First-principles data

According to DFT (PBEsol), V_Zr (q = 0) (next to 6 N) in CN₄NbZr₄ [R3̄m, No. 166] (30-atom cell, from the pure elements) (remark: doubtful: it relaxed to a cell whose proportions differ from the given one's by over 8%) has a formation enthalpy of 3.47 eV.

At the r2SCAN meta-GGA level, Al₂Ga₃P₄Sb [Cm, No. 8] shows a ΔHf of -0.51 eV atom⁻¹.

According to vdW-DF-cx, CaCoCuGe₂ [I4̄m2, No. 119] has a density of states N(E) averaged over approximately EF ± 0.4 eV of 0.686 states/eV per atom, a spin polarization P close to the Fermi level of -9.56 % and a maximum site-projected spin moment of 0.348 Bohr magnetons.

At the r2SCAN meta-GGA level, a (101̄0) slab of AgCl₃Mg [P3̄1m, No. 162] (11.4 Å film) shows a computed band gap Eg of 3.51 eV.

At the HSE03 level, the (0001) surface of TaPd3 [P63/mmc] (11.5 Å film) (remark: doubtful: it includes the strain energy of another functional's geometry) shows a surface energy per unit area of 1.76 J/m².

At the HSE06 hybrid DFT level, N₂NbOY [Pmc2₁, No. 26] shows a volume of 12.9 Å3/atom.

According to PET-MAD-S 1.6 (machine-learned potential), V_Ag (q = 0) in Ag₆CaLa₂ [P6/mmm, No. 191] (27-atom cell, from the pure elements) has a formation enthalpy of 0.90 eV.

At the HSE12s level, Al₂Sc [Cmmm, No. 65] shows a density of states N(E) averaged over approximately EF ± 0.4 eV of 0.324 states/eV per atom.

According to DFT (PBEsol), a (001) slab of CuSiZr [Pnma, No. 62] (3.6 Å film) has a surface energy per unit area of 2.23 J/m².

At the PBEsol+D3 level, the (110) surface of LiCN [Pnma] (10.1 Å film) shows an ionization potential of 7.27 eV.

Measurements on BN (F-43m) find a band gap of 6.36 eV (zincblende, 298 K). At the HSE06@PBE level, cubic BN shows a computed maximum gap around the Fermi energy of 5.866 eV and a computed E_LUMO − E_HOMO of 5.866 eV.

According to DFT-LDA, C₂NSe₃Zr₆ [C2/m, No. 12] has a density of states N(E) averaged over approximately EF ± 0.4 eV of 0.400 states/eV per atom.